Simulation summary

At the vdW-DF level, intermetallic AgNiSn2 [P-3m1] shows a volume of 22 Å³ per atom.